DFT results

At the PBEsol on HSE06 geometries level, the As-Cd pair (As_N–Cd_Ga) in hexagonal GaN (charge 0, spin 1/2, about Cs symmetry, nucleus: Ga with 3 N at 1.92 to 1.94 Å and 1 As at 2.28 Å, 2.28 Å from the atom with the most spin) (remark: the isotropic part lacks core polarization) shows a ⁶⁹Ga isotropic hyperfine coupling of -31.2 MHz and a ⁶⁹Ga anisotropic hyperfine parameter b (A∥ = a + 2b) of 2.00 MHz.